CaY2Cu6(10-10) slab in No. 191, 6.3 Å film
functional: PET-MAD-S 1.6 (machine-learned potential)
surface energy: 1.39 J/m²